MnTl2NaCl5 [Cmc21] by r2SCAN+U+rVV10 → avg. Bader charge (Na) 0.87 e, avg. Bader charge (Tl) 0.74 e, avg. Bader charge (Mn) 1.46 e, avg. Bader charge (Cl) -0.76 e
Pt5Rh4Ru [P4/mmm] by r2SCAN meta-GGA → Im ε_inter at ħω = 3 eV 14, Im ε_inter at ħω = 5 eV 4.2